Simulation summary

We ran r²SCAN+rVV10 on SrRhBi (space group Pnma) and found that its states at the Fermi level per eV per atom of its element (Sr 4d) is 0.32, its states at the Fermi level per eV per atom of its element (Rh 4d) is 0.72, its states at the Fermi level per eV per atom of its element (Bi 6s) is 0.037 and its states at the Fermi level per eV per atom of its element (Bi 6p) is 0.52.
We ran r2SCAN on CaSc2MgZn4 (space group R-3m) and found that its states at the Fermi level per eV per atom of its element (Ca 3d) is 0.50, its states at the Fermi level per eV per atom of its element (Sc 3d) is 0.95 and its states at the Fermi level per eV per atom of its element (Zn 3d) is 0.009.
When the La-Mg-Cu compound LaMg$_3$Cu (space group P2$_1$/m) is calculated with r2SCAN, the states at the Fermi level per eV per atom of its element (La 5d) is 1.18, the states at the Fermi level per eV per atom of its element (La 4f) is 0.10 and the states at the Fermi level per eV per atom of its element (Cu 3d) is 0.071.
We ran r2SCAN on yttrium ruthenium antimonide (YRu$_2$Sb$_2$) (space group I4/mmm) and found that its states at the Fermi level per eV per atom of its element (Y 4d) is 0.60, its states at the Fermi level per eV per atom of its element (Ru 4d) is 0.53, its states at the Fermi level per eV per atom of its element (Sb 5s) is 0.022 and its states at the Fermi level per eV per atom of its element (Sb 5p) is 0.14.